First-principles data

an isolated pair of neutral Sb and Bi atoms, lowest electronic state found, the interaction energy over the bare nuclei's repulsion
functional: scalar-relativistic r²SCAN
remark: not checked against measurements
screening function at an interatomic distance of 0.9 Å: 0.00875
screening function at an interatomic distance of 1 Å: 0.00618
screening function at an interatomic distance of 1.1 Å: 0.00435

an isolated pair of neutral Al and Ar atoms, lowest electronic state found, the interaction energy over the bare nuclei's repulsion
functional: scalar-relativistic r²SCAN
remark: not checked against measurements
screening function at an interatomic distance of 2.6 Å: 0.000233
screening function at an interatomic distance of 2.8 Å: 0.000127
screening function at an interatomic distance of 3 Å: 6.08e-05
screening function at an interatomic distance of 3.25 Å: 1.47e-05

I–Ir pair (neutral atoms, isolated), lowest-lying state found, rV(r)/(Z_1Z_2) in atomic units
functional: scalar-relativistic r²SCAN
remark: not checked against measurements; lacks spin-orbit coupling, which matters here
screening function at an interatomic distance of 2 Å: -5.85e-06
screening function at an interatomic distance of 2.2 Å: -8.85e-05

Si–Ni pair (neutral atoms, isolated), lowest-lying state found, rV(r)/(Z_1Z_2) in atomic units
functional: scalar-relativistic r²SCAN
remark: not checked against measurements
screening function at an interatomic distance of 1.8 Å: -0.000840

Co–Hf pair (neutral atoms, isolated), lowest-lying state found, rV(r)/(Z_1Z_2) in atomic units
functional: scalar-relativistic r²SCAN
remark: not checked against measurements
screening function at an interatomic distance of 0.7 Å: 0.0169
screening function at an interatomic distance of 0.8 Å: 0.0106
screening function at an interatomic distance of 0.9 Å: 0.00676

O–In pair (neutral atoms, isolated), lowest-lying state found, rV(r)/(Z_1Z_2) in atomic units
functional: scalar-relativistic r²SCAN
remark: not checked against measurements
screening function at an interatomic distance of 1.8 Å: -0.00116

B–Cs pair (neutral atoms, isolated), lowest-lying state found, rV(r)/(Z_1Z_2) in atomic units
functional: scalar-relativistic r²SCAN
remark: not checked against measurements
screening function at an interatomic distance of 0.2 Å: 0.266
screening function at an interatomic distance of 0.25 Å: 0.207
screening function at an interatomic distance of 0.3 Å: 0.164
screening function at an interatomic distance of 0.35 Å: 0.133
screening function at an interatomic distance of 0.4 Å: 0.111
screening function at an interatomic distance of 0.5 Å: 0.0781

F–Si pair (neutral atoms, isolated), lowest-lying state found, rV(r)/(Z_1Z_2) in atomic units
functional: scalar-relativistic r²SCAN
remark: not checked against measurements
screening function at an interatomic distance of 0.1 Å: 0.523
screening function at an interatomic distance of 0.125 Å: 0.459
screening function at an interatomic distance of 0.15 Å: 0.407
screening function at an interatomic distance of 0.2 Å: 0.327
screening function at an interatomic distance of 0.25 Å: 0.261
screening function at an interatomic distance of 0.3 Å: 0.208

Ti–Sr pair (neutral atoms, isolated), lowest-lying state found, rV(r)/(Z_1Z_2) in atomic units
functional: scalar-relativistic r²SCAN
remark: not checked against measurements; r2SCAN's free Ti atom has a configuration that isn't the lowest in CCSD(T)
screening function at an interatomic distance of 0.9 Å: 0.0149
screening function at an interatomic distance of 1 Å: 0.0107
screening function at an interatomic distance of 1.1 Å: 0.00774
screening function at an interatomic distance of 1.2 Å: 0.00557
screening function at an interatomic distance of 1.3 Å: 0.00401
screening function at an interatomic distance of 1.4 Å: 0.00288

V–W pair (neutral atoms, isolated), lowest-lying state found, rV(r)/(Z_1Z_2) in atomic units
functional: scalar-relativistic r²SCAN
remark: not checked against measurements; r2SCAN's free V atom has a configuration that isn't the lowest in CCSD(T); lacks spin-orbit coupling, which matters here
screening function at an interatomic distance of 1.6 Å: 2.91e-05
screening function at an interatomic distance of 1.8 Å: -0.000163
screening function at an interatomic distance of 2 Å: -0.000212

B–Lu pair (neutral atoms, isolated), lowest-lying state found, rV(r)/(Z_1Z_2) in atomic units
functional: scalar-relativistic r²SCAN
remark: not checked against measurements
screening function at an interatomic distance of 1 Å: 0.00750
screening function at an interatomic distance of 1.1 Å: 0.00497
screening function at an interatomic distance of 1.2 Å: 0.00330
screening function at an interatomic distance of 1.3 Å: 0.00219
screening function at an interatomic distance of 1.4 Å: 0.00141
screening function at an interatomic distance of 1.5 Å: 0.000851

Si–Cd pair (neutral atoms, isolated), lowest-lying state found, rV(r)/(Z_1Z_2) in atomic units
functional: scalar-relativistic r²SCAN
remark: not checked against measurements
screening function at an interatomic distance of 1.8 Å: 0.000554
screening function at an interatomic distance of 2 Å: 0.000108
screening function at an interatomic distance of 2.2 Å: -0.000124
screening function at an interatomic distance of 2.4 Å: -0.000226

Cu–Ag pair (neutral atoms, isolated), lowest-lying state found, rV(r)/(Z_1Z_2) in atomic units
functional: scalar-relativistic r²SCAN
remark: not checked against measurements
screening function at an interatomic distance of 0.7 Å: 0.0217
screening function at an interatomic distance of 0.8 Å: 0.0149
screening function at an interatomic distance of 0.9 Å: 0.0104
screening function at an interatomic distance of 1 Å: 0.00735
screening function at an interatomic distance of 1.1 Å: 0.00514
screening function at an interatomic distance of 1.2 Å: 0.00354

C–Pt pair (neutral atoms, isolated), lowest-lying state found, rV(r)/(Z_1Z_2) in atomic units
functional: scalar-relativistic r²SCAN
remark: not checked against measurements; lacks spin-orbit coupling, which matters here
screening function at an interatomic distance of 1.4 Å: -0.000787
screening function at an interatomic distance of 1.5 Å: -0.00128

an isolated pair of neutral V and Ag atoms, lowest electronic state found, the interaction energy over the bare nuclei's repulsion
functional: scalar-relativistic r²SCAN
remark: not checked against measurements
screening function at an interatomic distance of 0.25 Å: 0.177
screening function at an interatomic distance of 0.3 Å: 0.138
screening function at an interatomic distance of 0.35 Å: 0.108
screening function at an interatomic distance of 0.4 Å: 0.0865
screening function at an interatomic distance of 0.45 Å: 0.0700
screening function at an interatomic distance of 0.5 Å: 0.0575

Br–Au pair (neutral atoms, isolated), lowest-lying state found, rV(r)/(Z_1Z_2) in atomic units
functional: scalar-relativistic r²SCAN
remark: not checked against measurements
screening function at an interatomic distance of 1.4 Å: 0.00119
screening function at an interatomic distance of 1.5 Å: 0.000761
screening function at an interatomic distance of 1.6 Å: 0.000459
screening function at an interatomic distance of 1.8 Å: 9.38e-05
screening function at an interatomic distance of 2 Å: -7.96e-05
screening function at an interatomic distance of 2.2 Å: -0.000152

an isolated pair of neutral Al and Fe atoms, lowest electronic state found, the interaction energy over the bare nuclei's repulsion
functional: scalar-relativistic r²SCAN
remark: not checked against measurements
screening function at an interatomic distance of 1.6 Å: 0.000944
screening function at an interatomic distance of 1.8 Å: 5.87e-05
screening function at an interatomic distance of 2 Å: -0.000486
screening function at an interatomic distance of 2.2 Å: -0.000826

Tc–In pair (neutral atoms, isolated), lowest-lying state found, rV(r)/(Z_1Z_2) in atomic units
functional: scalar-relativistic r²SCAN
remark: not checked against measurements
screening function at an interatomic distance of 0.8 Å: 0.0155
screening function at an interatomic distance of 0.9 Å: 0.0107
screening function at an interatomic distance of 1 Å: 0.00756

He–Ne pair (neutral atoms, isolated), lowest-lying state found, rV(r)/(Z_1Z_2) in atomic units
functional: scalar-relativistic r²SCAN
remark: this method missed its lab check on noble gases' repulsion below 80 eV
screening function at an interatomic distance of 0.05 Å: 0.736
screening function at an interatomic distance of 0.07 Å: 0.664
screening function at an interatomic distance of 0.1 Å: 0.577
screening function at an interatomic distance of 0.125 Å: 0.514
screening function at an interatomic distance of 0.15 Å: 0.458
screening function at an interatomic distance of 0.2 Å: 0.362

H–Mo pair (neutral atoms, isolated), lowest-lying state found, rV(r)/(Z_1Z_2) in atomic units
functional: scalar-relativistic r²SCAN
remark: not checked against measurements
screening function at an interatomic distance of 0.05 Å: 0.662
screening function at an interatomic distance of 0.07 Å: 0.580
screening function at an interatomic distance of 0.1 Å: 0.485
screening function at an interatomic distance of 0.125 Å: 0.421
screening function at an interatomic distance of 0.15 Å: 0.367
screening function at an interatomic distance of 0.2 Å: 0.285

K–Ga pair (neutral atoms, isolated), lowest-lying state found, rV(r)/(Z_1Z_2) in atomic units
functional: scalar-relativistic r²SCAN
remark: not checked against measurements
screening function at an interatomic distance of 1.1 Å: 0.00830
screening function at an interatomic distance of 1.2 Å: 0.00611
screening function at an interatomic distance of 1.3 Å: 0.00449
screening function at an interatomic distance of 1.4 Å: 0.00332
screening function at an interatomic distance of 1.5 Å: 0.00247
screening function at an interatomic distance of 1.6 Å: 0.00185

Kr–La pair (neutral atoms, isolated), lowest-lying state found, rV(r)/(Z_1Z_2) in atomic units
functional: scalar-relativistic r²SCAN
remark: not checked against measurements
screening function at an interatomic distance of 0.35 Å: 0.0939
screening function at an interatomic distance of 0.4 Å: 0.0734
screening function at an interatomic distance of 0.45 Å: 0.0586
screening function at an interatomic distance of 0.5 Å: 0.0480
screening function at an interatomic distance of 0.6 Å: 0.0334
screening function at an interatomic distance of 0.7 Å: 0.0231

Li–Kr pair (neutral atoms, isolated), lowest-lying state found, rV(r)/(Z_1Z_2) in atomic units
functional: scalar-relativistic r²SCAN
remark: not checked against measurements
screening function at an interatomic distance of 0.8 Å: 0.0359
screening function at an interatomic distance of 0.9 Å: 0.0281
screening function at an interatomic distance of 1 Å: 0.0221
screening function at an interatomic distance of 1.1 Å: 0.0171
screening function at an interatomic distance of 1.2 Å: 0.0131
screening function at an interatomic distance of 1.3 Å: 0.00983

N–Ti pair (neutral atoms, isolated), lowest-lying state found, rV(r)/(Z_1Z_2) in atomic units
functional: scalar-relativistic r²SCAN
remark: not checked against measurements; r2SCAN's free Ti atom has a configuration that isn't the lowest in CCSD(T)
screening function at an interatomic distance of 1.3 Å: -0.00137
screening function at an interatomic distance of 1.4 Å: -0.00259